Task: estimate the r2SCAN+rVV10 result for initially bare W(110), after adsorbing 14.2 S per nm² (0.85 nm² cell) (remark: a rebuilt layer, which a real surface needn't reach; from a provisional projection).
Answer: ⟨ICOHP⟩ of intact W–W back bonds, before modification, surface W sites taking up 2 added S -2.60 eV and average back-bond ICOHP to W after surface modification (unbroken bonds, surface W with 2 added S) -2.32 eV